Computed values

- KTaN2 (I-42d, no. 122), O_N center, 1 in 16: BEEF-vdW (remark: doubtful: it includes the strain energy of another functional's geometry) ΔE_sub -1.35 eV
- TiSn4S2Se8 (P3m1, no. 156), Cl_S center (site 2 of 2), 1 in 6: r²SCAN (remark: doubtful: it includes the strain energy of another functional's geometry) ΔE_sub -0.23 eV